Calculated properties

Calculations on the complex formed by beryllium on the gallium site and manganese on the gallium site in hexagonal GaN (charge +1, spin 1, about Cs symmetry, nucleus: Mn with 4 N at 1.72 to 1.84 Å, part of the defect and with the most spin) with HSE06 hybrid DFT (remark: transition-metal guests' couplings missed their lab check; the orbital term is left out, and may be large) yield an isotropic hyperfine constant a of ⁵⁵Mn of -78.5 MHz and a dipolar part T of the ⁵⁵Mn hyperfine interaction (A∥ = a_iso + 2T) of -26.4 MHz.
With PBEsol on HSE06 geometries, we obtain for manganese on the titanium site in rutile (TiO2) (charge 0, spin 3/2, about D2h symmetry, nucleus: Mn with 6 O at 1.90 to 1.93 Å, part of the defect and with the most spin) (remark: transition-metal guests' couplings missed their lab check; the orbital term is left out, and may be large) an isotropic hyperfine constant a of ⁵⁵Mn of -118 MHz and a dipolar part T of the ⁵⁵Mn hyperfine interaction (A∥ = a_iso + 2T) of 2.43 MHz.